DFT results

Crystal, Space group, Case, Method, Remark, Result
HfTi7N8O4, Imm2, on the lattice of HfZr7N8O4, DD-PBE0, -, calculated electronic band gap 1.93 eV
Au-Ag-Sn compound Au2AgSn, R3m, -, rev-vdW-DF2, doubtful: it includes the strain energy of another functional's geometry, ΔHf 0.01 eV/atom
Hg3CdS4, P-43m, -, r²SCAN, doubtful: two programs disagree under PBEsol, ΔHf -0.34 eV/atom
GaBP2, P-4m2, -, GGA-PBEsol, -, elastic stiffness constant C33 228.6 GPa; elastic stiffness constant C44 100.3 GPa; νH 0.213; Vickers hardness (empirical model) 12.64 GPa; longitudinal sound velocity vl (polycrystalline) 7.745 km s⁻¹; transverse sound velocity vt of the polycrystalline aggregate 4.676 km s⁻¹
SrGa2As2 (strontium gallium arsenide), P63/mmc, on the lattice of SrGa2P2, GGA-PBEsol, -, incompressibility 85 GPa
Mg7Zn, P-6m2, +1% uniaxial strain along [1-100], GGA-PBEsol, -, mean transverse normal strain -0.208 %
TaW2AlC2 (tantalum tungsten aluminum carbide), P63/mmc, -, r²SCAN, -, mean density of states in a window of roughly ±0.4 eV centred on EF 0.490 states/eV per atom
Sc5Co, C2/m, -1% biaxial strain in the (001) plane, GGA-PBEsol, -, atomic volume 20.4 Å³/atom
KCN5O2, Cc, -1% biaxial strain in the (001) plane, PET-MAD-S 1.6 (machine-learned potential), -, atomic volume 14.0 Å³/atom
La2FeAlS6 (lanthanum iron aluminum sulfide), Fm-3m, -, GGA-PBEsol, doubtful, magnetic moment per atom 0.20 μB per atom
Hf-Cu-Zn compound HfCuZn, P-62m, -, GGA-PBEsol, -, ΔHf -0.24 eV/atom
Sc4SnSe3 (scandium tin selenide), Cmmm, "-2.25% biaxial strain in the (010) plane, other dimensions held", r²SCAN+SOC, -, mean density of states in a window of roughly ±0.2 eV centred on EF 0.428 states/eV per atom
Te2Se, R3m, at 0.5 GPa, DFT-LDA, -, atomic volume 28.1 Å³/atom
Mn2Au3Al, P4mm, -, optB88-vdW, -, mean density of states in a window of roughly ±0.2 eV centred on EF 0.606 states/eV per atom; spin polarization P close to the Fermi level -51.25 %; largest local spin magnetic moment μ_spin 3.898 Bohr magnetons
Cd3MgS2Te2, Pmm2, +0.8% biaxial strain in the (100) plane, r²SCAN, -, conduction-band effective mass 0.14 m0
Hf3Zr3GeSi2, P-62m, +1.5% biaxial strain in the (11-20) plane, HSE, -, atomic volume 19.9 Å³/atom
Au-Cu compound Au7Cu, Fmmm, -, TM, -, mean density of states in a window of roughly ±0.2 eV centred on EF 0.276 states/eV per atom
CuMnO2 (copper manganese oxide), P-1, -2% uniaxial strain along [100], vdW-DF2, -, conduction-band effective mass 1.16 m0
Sc-Ag-In-Al compound Sc4Ag2InAl, R-3m, -, HSE12s, -, calculated electronic band gap 0.00 eV
Mn-Ir-Ga compound MnIr2Ga, Fm-3m, -, AM05, -, calculated electronic band gap 0.00 eV
YC, Fm-3m, -, SOGGA11, -, atomic volume 16.4 Å³/atom
Ti3Co3NiPtAl2, Cm, -2.4% uniaxial strain along [010], GGA-PBEsol, -, mean density of states in a window of roughly ±0.2 eV centred on EF 0.745 states/eV per atom; spin polarization P close to the Fermi level 7.14 %; largest local spin magnetic moment μ_spin 0.704 Bohr magnetons; E(ε) − E(0) 4.575 meV/atom; σ_uniaxial (tensile > 0) -4.351 GPa
Zr4SnS10 (zirconium tin sulfide), C2/m, on the lattice of Zr4SnSe10, SCAN+rVV10, -, calculated electronic band gap 1.11 eV
Au3NbTe4 (gold niobium telluride), Ima2, -, r²SCAN, -, atomic volume 28.3 Å³/atom
CuNi4Al5, P3m1, at 2 GPa, HSE, -, mean density of states in a window of roughly ±0.2 eV centred on EF 0.329 states/eV per atom
Zr3InN2 (zirconium indium nitride), P63/mmc, at 12 GPa, r²SCAN, -, volume change -5.971 %
β-MnNi, -, -, PBEsol+DMFT, -, maximum dynamically screened moment of a d shell in the paramagnetic state 3.478 Bohr magnetons; instantaneous d-shell moment (maximum over sites) 3.640 Bohr magnetons
Zn-Ga-Al compound Zn2GaAl, Pmma, -, MACE-MPA-0 (machine-learned potential), -, incompressibility 70 GPa
Mg6Te5Se, C2/m, -, vdW-DF2, -, Debye temperature (elastic) 273.2 K
La-In-Ga compound La6InGa, P-6m2, -, HLE17, -, mean density of states in a window of roughly ±0.2 eV centred on EF 2.244 states/eV per atom
GaSCl, P3m1, -, r²SCAN+D3(BJ), -, relative energy E_rel (reference: R3m structure) 0.77 meV/atom
MgCd2Zn4Te7, R3m, "+1.5% biaxial strain in the (0001) plane, other dimensions held", GGA-PBEsol, -, calculated direct band gap 0.773 eV